First-principles data

Within rVV10, the point defect As_{Te} (site 3 of 4) in WTi₃Te₈ [P6̄m2] (1-in-32 replacement) (remark: doubtful: the moment doesn't fit the electron count, so bands are partly filled on this k-mesh) is found to have a cell spin magnetic moment of 0.872 Bohr magnetons and a highest spin magnetic moment among all atomic sites of 0.188 Bohr magnetons.
A sheet of MnI2 [P-3m1] (3 layers) was studied in DFT-r2SCAN (remark: not the ground state), where its valence band maximum below the vacuum level equals 5.75 eV.
the (101̄0) TiCrC₂ surface [R3̄m] (3.4 Å thick layer) was studied in DFT-PBE (remark: doubtful), where its mean nearest-neighbor separation equals 1.969 Å, its film thickness t from the outermost nuclear positions equals 2.289 Å and its shortest interatomic distance d_min equals 1.910 Å.
SnGeCSi₂ [Cm] was studied in DFT-r2SCAN, where its density of states within about 0.4 eV of the Fermi energy equals 0.235 states/eV per atom.
Within DFT-r2SCAN, Ca₄SiGe₇ [R3m] is found to have a density of states within about 0.4 eV of the Fermi energy of 0.201 states/eV per atom and an E_mix (ref. CaSi₂ and CaGe₂, both R3̄m) of 3.291 meV per atom.
Within PBEsol+D3(BJ), the (110) surface of Cu [Fm-3m] (8.9 Å film) is found to have a density of states within about 0.2 eV of the Fermi energy of 0.284 states/eV per atom.
The neutral point defect V_{K} in CsKF₂ [P4/mmm] (32-site supercell, all Δμ = 0 relative to the elemental phases) was studied in DFT-PBEsol, where its defect formation enthalpy ΔHf equals 4.80 eV.
PdCuSi₂Ge₂ [R3m] was studied in DFT-PBE, where its a equals 4.226 Å and its c equals 19.71 Å.